Calculated properties

Q: What does rev-vdW-DF2//r²SCAN+rVV10 give for the reaction O-H* + BCl3 + pyridine → O-BCl2* + pyridine·HCl (first ligand exchange) on OH-terminated α-cristobalite SiO<sub>2</sub>(101) with 4.9 OH nm⁻² as single silanols (A<sub>cell</sub> = 1.63 nm²) (remark: not checked against measurements)?
A: The E<sub>coads</sub> of both molecules prior to reaction, negative for binding is -2.14 eV, the E(separated products) − E(separated reactants) is -1.08 eV, the reaction energy from isolated reactants to adsorbed products (before desorption) is -2.45 eV and the volatile by-product desorption energy is 1.37 eV.

Task: estimate the rev-vdW-DF2//r²SCAN+rVV10 result for the etch step (*NH)2(*O)SiF + HF(g) + NH3(g) → (*NH)(*O)SiF2 + *NH2 + NH3(g) (HF breaking the Si-N back bond, with NH3 as the proton's relay) on amorphous Si<sub>2</sub>N<sub>2</sub>O with NH<sub>2</sub>, OH and NH surface densities of 1.7, 3.4 and 3.4 nm⁻², respectively (initial-state bond distances at the Si site: 1.59 Å to F, 1.64 Å to O, 1.69 and 1.71 Å to N, with the 1.71 Å bond breaking, surface cell of 1.18 nm²) (remark: not checked against measurements; a proton is already shared or passed in the adsorbed state; one patch of a glass that a learned potential made; one site of one small amorphous model; the surface is metastable, as it has a lower form).
Answer: total adsorption energy of the two co-adsorbed reactants (negative for exothermic adsorption) -1.58 eV

Task: estimate the rev-vdW-DF2//r²SCAN+rVV10 result for the etch step (*Ge)2(*GeH)Ge(OH) + HF(g) + H2O(g) → (*Ge)(*GeH)GeF(OH) + *GeH + H2O(g) (HF breaking the Ge-Ge back bond, with H2O as the proton's relay) on Ge(100)-(2×1), with one OH and one H on each dimer, and every OH on the same side of the row (at the Ge that starts bonded to O at 1.80, Ge at 2.44, Ge at 2.45 and Ge at 2.52 Å, whose 2.44 Å bond breaks, 1.28 nm² cell) (remark: not checked against measurements).
Answer: total adsorption energy of the two co-adsorbed reactants (negative for exothermic adsorption) -1.54 eV, E(separated products) − E(separated reactants) -0.05 eV, energy of the separated products relative to the separated reactants for the best site found -0.11 eV, reaction energy from separated reactants to adsorbed products -0.60 eV and desorption energy E<sub>des</sub> of the volatile product 0.55 eV

Task: estimate the HSE06-D3(BJ)//r²SCAN+rVV10 result for the etch step (*Si)3Si(OH) + HF(g) + H2O(g) → (*Si)3SiF + H2O(g) + H2O(g) (HF replacing OH, with H2O as the proton's relay) on Si(111), with one OH on each top Si atom (1.15 nm² cell) (remark: not checked against measurements).
Answer: total adsorption energy of the two co-adsorbed reactants (negative for exothermic adsorption) -1.63 eV, E(separated products) − E(separated reactants) -0.26 eV, reaction energy from separated reactants to adsorbed products -1.38 eV and ΔE<sub>des</sub> for removal of both gas-phase products 1.12 eV

Task: estimate the RPBE//r²SCAN+rVV10 result for the etch step (*N)2(*NH)SiH + HF(g) + NH3(g) → (*N)2(*NH)SiF + H2(g) + NH3(g) (HF replacing H, with NH3 as the proton's relay) on (0001) β-Si<sub>3</sub>N<sub>4</sub> bearing 6.0 Si-H bonds and 6.0 NH groups per nm² (A<sub>cell</sub> = 1.50 nm²) (remark: not checked against measurements).
Answer: total adsorption energy of the two co-adsorbed reactants (negative for exothermic adsorption) -0.56 eV, E(separated products) − E(separated reactants) -1.32 eV, reaction energy from separated reactants to adsorbed products -1.27 eV and ΔE<sub>des</sub> for removal of both gas-phase products -0.05 eV

Task: estimate the RPBE//r²SCAN+rVV10 result for the etch step *Ga + *NH2 + HCl(g) + H2O(g) → *Ga-Cl + H2O(g) + NH3(g) (HCl turning NH2 into NH3, with H2O as the proton's relay) on GaN(10-10) with all top-layer Ga and N atoms singly terminated by NH<sub>2</sub> and H, respectively (A<sub>cell</sub> = 0.99 nm²) (remark: not checked against measurements).
Answer: total adsorption energy of the two co-adsorbed reactants (negative for exothermic adsorption) -0.33 eV, E(separated products) − E(separated reactants) -0.97 eV, energy of the separated products relative to the separated reactants for the best site found -1.06 eV, reaction energy from separated reactants to adsorbed products -1.10 eV and ΔE<sub>des</sub> for removal of both gas-phase products 0.14 eV